Calculated properties

Si(111) terminated with 2/3 CN and 1/3 N by r²SCAN → ionization potential 8.26 eV, electron affinity χs 7.50 eV
(2/3 CN + 1/3 P)/3C-SiC(111) (C face, ε = −2.5%) by HSE → ionization potential 10.8 eV, electron affinity χs 8.72 eV
1:1:1 Cl/F/H-terminated diamond (111) surface (ε = +1%) by HSE → ionization potential 6.76 eV, electron affinity χs 1.51 eV
C-face 3C-SiC(111) terminated with 2/3 H and 1/3 Cl by HSE → ionization potential 6.16 eV, electron affinity χs 3.94 eV